As2MoRbRu(100) slab (I-4m2, no. 119), thickness t = 5.8 Å by PBEsol → E_vac − EF 3.70 eV
Hf2Se6Ti (R-3, no. 148), nanosheet, 2L by optB86b-vdW → E_vac − EF 5.42 eV
body-centered tetragonal In(100) slab, thickness t = 11.5 Å by r2SCAN → E_vac − EF 3.95 eV [experiment: In (I4/mmm): work function = 4.09 eV (polycrystal, photoelectric effect)]
CuO2Sn (P4mm, no. 99), nanosheet, 3L by LDA+U (remark: doubtful) → E_vac − EF 5.64 eV
MoW(010) slab (Cmme, no. 67), thickness t = 6.7 Å by PBEsol → E_vac − EF 4.87 eV
Mn2Sb(100) slab (P4/nmm, no. 129), thickness t = 3.9 Å by PBEsol (remark: not the ground state) → E_vac − EF 4.24 eV
C54-Si2Ti(100) slab, thickness t = 7.2 Å by PBE → E_vac − EF 3.88 eV [experiment: Si2Ti (Fddd): work function = 3.95 eV]
BiS3Sb, Sn-for-Bi substitution (SnBi) in a sheet, 1 of 4 replaced by HSEsol → E_vac − EF 5.78 eV
As2Ba3La(100) slab (Immm, no. 71), thickness t = 4.7 Å by r2SCAN → E_vac − EF 2.39 eV
RhGe, (100) film, about 9 Å thick, with Sb for the outermost Ge by PBE → E_vac − EF 4.42 eV
PdAuSn2, (10-10) film, about 15 Å thick, with In for the outermost Sn by r2SCAN → E_vac − EF 3.99 eV
Sr2PdO3 (Immm), (010) surface, 6.0 Å film by PBEsol → E_vac − EF 3.60 eV
IrSSb(100) slab (Pmn21, no. 31), thickness t = 9.6 Å by SCAN → E_vac − EF 5.12 eV
rock-salt LaTe (Fm-3m), (110) surface, 11.3 Å film by PBEsol → E_vac − EF 2.85 eV
TaTiSi2 (R-3m), (11-20) surface, 5.4 Å film by PBEsol → E_vac − EF 4.46 eV
rock-salt ScP (Fm-3m), (001) surface, 5.3 Å film by PBEsol (remark: doubtful) → E_vac − EF 4.07 eV
WMoGeSi3 (Amm2), (010) surface, 9.1 Å film by PBEsol → E_vac − EF 4.38 eV
HfN2Ti(110) slab (P4/mmm, no. 123), thickness t = 6.5 Å by PBE → E_vac − EF 2.53 eV
NiTe2Zn(10-10) slab (P-3m1, no. 164), thickness t = 3.7 Å by PBEsol → E_vac − EF 4.51 eV
AlBiNi2(100) slab (Pmn21, no. 31), thickness t = 3.9 Å by PBE → E_vac − EF 4.08 eV
MoOs(11-20) slab (P-6m2, no. 187), thickness t = 8.3 Å by PBE → E_vac − EF 3.87 eV
CoNiW2(110) slab (Pmmm, no. 47), thickness t = 4.3 Å by AM05 → E_vac − EF 4.45 eV
Ge2HfSi4Ta2(001) slab (C222, no. 21), thickness t = 20.1 Å by optB86b-vdW → E_vac − EF 4.43 eV
OsSbSe(001) slab (P21/c, no. 14), thickness t = 8.8 Å by PBEsol → E_vac − EF 4.66 eV